Simulation summary

Compound; Space group; System; Theory; Remark; Result
In diffusion along the Σ11 (113)[1-10] symmetric tilt grain boundary in fcc Cu; -; -; RPBE; the same calculation in r2SCAN missed its lab check; ΔE_seg (reference: most stable solute site in bulk Cu, negative = segregation favored) -0.31 eV
alpha-cristobalite SiO2 (101) surface carrying 4.9 × 10¹⁴ single silanols/cm²; -; "band of the Si-O stretch of OH bonded to Si (mixed with the bend of OH bonded to Si; motion of the slab's own bonds; 7 modes per cell) at the reacting site before the step O-H* + Si(nPr)(OMe)3 → O-Si(OMe)3* + C3H8, A_cell = 1.6 nm²"; PBEsol; "not checked against measurements; rough, from few k-points"; I_IR per cell (in-plane, x + y) 900 km/mol
amorphous InGaZnO_x (In/Ga/Zn molar ratio 1/1/2); -; "Ga atom (neighbours O at 1.84, 1.85 and 1.92 Å; H at 1.55 Å; nearest metal Ga at 2.99 Å; 1.55 Å from the defect) at an O vacancy holding one H (charge -1; as H on metal; the missing O was bonded to 1 In, 1 Ga and 1 Zn; nearest metals Ga at 1.7 Å, In at 2.2 Å, Zn at 2.4 Å, Zn at 3.1 Å and Zn at 3.2 Å)"; r²SCAN ΔSCF; "not checked against measurements; a learned potential made the glass; it may ionize in a larger cell; metals trap two of the electrons, and in HSE06 such forms are almost never as stable as charge +1; without the cell's charged background, about 0.2 eV higher per unit of positive charge"; core-electron binding energy shift ΔCEBE of Ga 2p from the Ga mean in the defect-free film -0.16 eV
isolated Pd adatom on clean anatase TiO2(101); -; -; rev-vdW-DF2; the same calculation in r2SCAN+rVV10 missed its lab check on barriers; "hopping diffusion barrier E_hop along the lowest-barrier direction 0.381 eV; hopping diffusion barrier along the second easiest direction 0.447 eV"
regular Si–O bond, near-interface, SiO2 on GaN(1-100); -; 1.3 Å into the amorphous SiO2 from interface 1, total charge 0, reaction: Si-O + HF → Si-F + H-O; r2SCAN; "one path at one site in one model; only H's modes are counted, with one too many at the saddle; not checked against measurements"; "ZPE(TS) − ZPE(initial state), H isotope -0.041 eV; ZPE correction to the forward barrier (D) -0.029 eV; zero-point energy correction to the reverse barrier for hydrogen -0.065 eV; ΔZPE of the reverse barrier with deuterium -0.046 eV; ΔE_ZPE (reaction, H) 0.023 eV; zero-point energy contribution to ΔE of reaction, with deuterium 0.017 eV"
Br/Rh(100) with 7.0 Br atoms nm⁻² adsorbed on the originally clean surface; -; A = 1.15 nm² per surface cell; RPBE//r²SCAN+rVV10; "its electronic state is in doubt; r2SCAN+rVV10 missed its lab check on level shifts; r2SCAN+rVV10's magnetism here may be an artefact"; "vacuum level relative to the Fermi level 4.18 eV; change in work function from the unmodified surface -0.74 eV"
Si22C22O33H66 model of organosilicate glass (SiCOH) with a methyl-to-silicon ratio of 1; -; reaction Si-CH3 + H2S → Si-SH + CH4 of one molecule with one Si-CH3 bond, at one 1.85 Å bond picked for a low product, with the attacked Si bonded to 2 O and 2 C, and the leaving C to 3 H and 1 Si at angles of 111°, 111° and 112° to the bond, in the product; r²SCAN+rVV10; the glass is a bond-switching model; "Bader charge on Si at the site of attack 3.01 e; Bader charge q of the S from the incoming molecule -0.72 e"
reaction Ru(Me-amd)2(CO)2* → Ru(Me-amd)(CO)2* + Me-amd* on Ru(10-15) precovered with 5.9 Al per nm²; -; 1.69 nm² cell, Me-amd: N,N'-dimethylacetamidinate; r²SCAN+rVV10//rev-vdW-DF2; "the same calculation in rev-vdW-DF2 missed its lab check on clean surfaces' barriers; DFT didn't follow the whole path; it binds differently on the clean surface"; transition-state destabilisation relative to the clean surface, both energies referenced to the gas (positive = less stable) 1.67 eV
C1 Ti1; Fm-3m; Os diffusion by exchange with a vacancy, substitutional on the C site, paired with a C vacancy, chemical potentials limited by the elemental phases or spontaneous vacancy formation, competing compounds neglected; PBEsol on r²SCAN geometries; "the same calculation in r2SCAN missed its lab check; an upper bound; diffusion in real samples may be far faster"; "diffusion activation energy at the equilibrium vacancy concentration under Ti-rich conditions 0.99 eV; diffusion activation energy at the equilibrium vacancy concentration under C-rich conditions 1.66 eV"
amorphous InGaZnO_x (In/Ga/Zn molar ratio 1/2/1); -; O atom (bonded to 1 In and 3 Zn at 1.96 to 2.08 Å), defect-free, melt-quenched sample 5; r2SCAN; "such values missed their lab check; a learned potential made the glass"; "nuclear quadrupole coupling constant C_Q of ¹⁷O -2.43 MHz; EFG asymmetry parameter η 0.85"
exit-channel complex of the gas-phase IrCl3 + AlI3 → IrCl2I + AlClI2 ligand exchange; -; S = 1; PBE0-D3(BJ)//ωB97X-D3(BJ); "not checked against measurements; strong spin-orbit coupling is left out"; enthalpy at 298 K with respect to the infinitely separated reactants -241.9 kJ/mol
the (50-51) twin boundary in WC-type TaN; -; -; r²SCAN + Landauer transport; "this method missed its lab check on pure metals' clean boundaries; a lower structure may exist; sensitive to the cell, as the crystal has few channels; may not be converged"; "ASR (area-specific resistance) 90.2 fΩ m²; electron reflection coefficient R (mean) 75.7 %; specific Landauer conductance (per unit area) 0.008392 ×10¹⁵ S/m²"
Ge(111) capped by a monolayer of H, one on each topmost Ge; -; "etch step (*Ge)2GeBr2 + Br2(g) → (*Ge)GeBr3 + *GeBr (Br2 breaking the Ge-Ge back bond; once the site has reacted with 1 HBr), A = 1.25 nm² per surface cell"; rev-vdW-DF2//r²SCAN+rVV10; not checked against measurements; reaction energy from the separated reactants to the product, at the best site found -0.98 eV
amorphous indium gallium oxide with an atomic In:Ga ratio of 1:1; -; "O atom (bonded to 3 In and 1 Ga; 3.69 Å from the defect) at interstitial H (charge -1; as a hydroxyl; nearest metals Ga at 2.3 Å, Ga at 2.6 Å, In at 2.6 Å, Ga at 2.6 Å and In at 2.7 Å)"; r2SCAN; "such values missed their lab check; a learned potential made the glass; metals trap two of the electrons, and in HSE06 such forms are almost never as stable as charge +1; includes a lasting rearrangement of the glass"; "nuclear quadrupole coupling constant C_Q of ¹⁷O 2.08 MHz; EFG asymmetry parameter η 0.52"
wurtzite GaN; P63mc; Ga-site B adjacent to N-site P (B_Ga–P_N), charge 0, Cs symmetry, local vibrational mode: the 7th highest of 7, mostly of atoms other than the defect's B, in a phonon gap; r2SCAN; its lab check passed, but had no case like this; "harmonic vibrational frequency 405 cm^-1; harmonic vibrational frequency with the defect's ¹¹B replaced by ¹⁰B 406 cm^-1"
hydroxylated hexagonal La2O3(0001) surface with 10.0 OH/nm²; -; band of the Hf-O stretch of OH bonded to Hf and La (one mode per cell) at the reacting site after the step O-HfCl3* + H2O → O-HfCl2(OH)* + HCl (earlier: HfCl4 binds at O-H and loses Cl as HCl), A_cell = 1.2 nm²; r²SCAN+rVV10; "such values missed their lab check in r2SCAN+rVV10; one of several forms of this termination; the product may have lower forms; less sure, as it couples to atoms that were held"; "harmonic frequency 513 cm^-1; harmonic wavenumber after deuteration (H → D) 516 cm^-1"